Calculated properties

MgPd<sub>4</sub>Be<sub>3</sub> in #123; r2SCAN; ΔH<sub>f</sub>: -0.61 eV per atom